compound; space group; case; functional; remark; result
the reaction H2* → 2 H* on Ir(211) precovered with 9.1 O per nm²; -; 1.09 nm² cell; r²SCAN+rVV10//rev-vdW-DF2; "not checked against measurements; a pose with a barely broken bond is lower; an adsorbed state may be short-lived; the layer rearranges into a lower form than its reference; the layer has a lower arrangement that the search missed; the search may have missed a lower arrangement of the layer"; ΔE of reaction with adsorbates at infinite separation -1.14 eV
ZrN (zirconium mononitride); Fm-3m, no. 225; uniaxial tension along [100] superimposed on a constant hydrostatic pressure of 8 GPa, other stress components relaxed, stress and strain relative to the hydrostatic state; r2SCAN; -; "strain enthalpy at 1% tensile strain 2.0 meV per atom; strain enthalpy at 2.5% tensile strain 11.9 meV per atom; strain enthalpy at 5% tensile strain 43.6 meV per atom; strain enthalpy at 7.5% tensile strain 89.9 meV per atom"
amorphous In-Ga-Zn oxide (In:Ga:Zn = 1:1:2); -; "In atom (bonded to 4 O and 1 H; to 4 O without the defect; 2.15 Å from the defect) at an O vacancy with one H 2.2 Å away (charge -1; as H on metal; the missing O was bonded to 2 Ga and 1 Zn; the metals nearest to the vacant site are Ga at 1.6 Å, Zn at 1.7 Å, Ga at 2.7 Å, Zn at 3.1 Å and Zn at 3.2 Å)"; HSE06 on r²SCAN geometries; "such values missed their lab check, which had only other elements; a learned potential made the glass; metals trap two of the electrons, and in HSE06 such forms are almost never as stable as charge +1; includes a lasting rearrangement of the glass; the sign means little, as η is near 1"; ¹¹⁵In C_Q -223 MHz
Si4O5N2 on Si(001); -; "O atom (bonded to 2 Si at 1.64 to 1.65 Å with an angle of 153°; 2.5 Å from the defect's centre; 4.4 Å into the amorphous Si4O5N2 from the other interface) at a Si dangling bond (backed by two N and one O) with added OH (charge 0; 4.2 Å into the amorphous Si4O5N2 from the interface) in a stack"; HSE06 ΔSCF; "atoms' shifts narrowly missed their lab check; one small model of the interface"; O 1s core-level shift with respect to the mean binding energy in the interior of a-Si4O5N2 without the defect 0.35 eV
interstitial Cu near the interface of SiO2 on Si3N4; -; 0.5 Å into the amorphous SiO2 from interface 2, bonded to 2 N + 2 O at charge +2, bonded to 1 N + 1 O + 2 Si at charge -1; r2SCAN; "one site in one model; not converged with the cell's size; its depth differs with its charge; the same calculation in HSE06 missed its lab check"; Et − Ev (+1/-1), a-Si3N4 2.31 eV
InP; P63mc; wurtzite structure, in tension along [0001], other stresses relaxed; r2SCAN; -; "volume change at 15% tensile strain 10.8 %; volume change at 16% tensile strain 11.8 %; volume change at 17.5% tensile strain 13.3 %; volume change at 20% tensile strain 16.3 %"
gaseous ZrCl(OH)2; -; name: chlorodihydroxozirconium; binary-encounter-Bethe (BEB) theory on G0W0 levels//ωB97X-D3(BJ); not checked against measurements; "total EI cross section (50 eV) 11.9 Å²; total EI cross section (70 eV) 12.6 Å²; total EI cross section (100 eV) 12.3 Å²; total EI cross section (200 eV) 9.93 Å²; total EI cross section (500 eV) 5.91 Å²; total EI cross section (1000 eV) 3.60 Å²"
GaN (P63mc) with Al on 2.78% of the Ga sites (1.2×10²¹ cm⁻³); -; periodic array of neutral dopants, at the undoped r2SCAN lattice, no spin-orbit coupling; r2SCAN; not checked against measurements; "host-core-aligned shift of the valence band maximum (VBM) with doping -0.019 eV; band-unfolding weight of the VBM state 99 %; VBM weight on Al 0.2 %; dopant-induced CB edge shift (host-core reference) 0.026 eV; unfolded spectral weight of the conduction band minimum 100 %; projection of the CBM state onto Al 0.5 %"
bare Pd(111); -; "surface Pd atom (bonded to 9 Pd, and to C of the adsorbate; 0.2 Å above the adsorbate-free surface's top heavy atom) beside intact adsorbed Mo(CO)6, coverage 0.95 per nm²"; r²SCAN+rVV10; at best metastable, as a reacted form is lower; "length of the shortest palladium–palladium bond 2.74 Å; Pd-Pd bond length (max) 2.89 Å; bond length between surface Pd and adsorbate C 2.07 Å"
clean (110) surface of tantalum; -; "band of the bend of CH bonded to two C and Ru (the 5th highest in wavenumber of 6 such; 2 modes per cell) at the reacting site after the step RuCp2 → Ru(C5H5)* + C5H5*, A_cell = 1.2 nm²"; rev-vdW-DF2; "not checked against measurements; the product may have lower forms"; per-cell infrared absorption intensity for light polarized normal to the surface 0.2 km/mol
C6H6(ads) on O-precovered Mo(321) with an O areal density of 16.2 × 10^14 cm⁻²; -; lateral cell area: 1.11 nm²; rev-vdW-DF2; -; intramolecular C–C bond length of the adsorbed species 1.40 Å
C interstitial (C_i) near the interface, nitrided SiO2 on 4H-SiC polar faces; -; 5.5 Å into the amorphous SiO2 from interface 1, the Si face, (0001), of 4H-SiC against nitrided SiO2, bonded to 1 O + 1 Si at charge +2, bonded to 1 O + 2 Si at charge -1, Fermi level at the VBM of 4H-SiC, against graphite; HSE06; "one site in one model; includes a wider rearrangement of the stack; not checked against measurements"; "ΔHf (q = +2) 2.94 eV; ΔHf (q = 0) 3.94 eV"
cubic yttria; Ia-3, no. 206; Hf–Si defect pair (HfY–SiY), ground-state structure at each charge state q; HSE06; not checked against measurements; "relaxation volume in charge state 0 -9.6 Å^3; minimum dE_f/dε over defect orientations for biaxial tensile strain in the (001) plane, charge state 0 18 meV/%; biaxial strain coefficient of the defect formation energy ((001) plane, tensile positive), highest value over all orientations, charge state 0 139 meV/%; lowest slope of formation energy vs. tensile strain among defect orientations, uniaxial stress along [110], charge 0 -46 meV/%; dE_f/dε for uniaxial stress ∥ [110] (ε > 0 in tension, q = 0, max. over orientations) 132 meV/%"
amorphous 4:1:1 indium-gallium-zinc oxide; -; "O atom (bonded to 2 In, 1 Ga and 1 Zn; to 1 In, 1 Ga and 1 Zn without the defect; 3.96 Å from the defect) at interstitial H (charge +1; as a hydroxyl; nearest metals Ga at 2.3 Å, Ga at 2.6 Å, In at 2.7 Å, Zn at 3.2 Å and In at 3.2 Å)"; LAK on r²SCAN geometries; "such values missed their lab check; a learned potential made the glass"; oxygen-17 quadrupolar coupling C_Q 3.55 MHz
monoanion [Sn(C6H4O2)(OH)3(H2O)]⁻ in water solution; -; "octahedral, singlet, ligand bound by 2 phenolic O; ligand, in any protonation state: catecholate"; ωB97M-V/SMD//B3LYP-D4 with no outer waters; -; "highest occupied MO energy -7.582 eV; lowest unoccupied MO energy (orbital may be spatially diffuse) 0.466 eV; continuum solvation energy -297.0 kJ/mol; dipole moment about the center of mass 6.99 D"
gas-phase dissociative ionization e⁻ + P(NH2)(NHtBu)2 → P(NH2)(NHtBu) + NHtBu⁺ (rearranged) + 2 e⁻; -; -; r²SCAN-D4//ωB97X-D3(BJ); not checked against measurements; thermochemical reaction threshold ΔE(0 K) 7.97 eV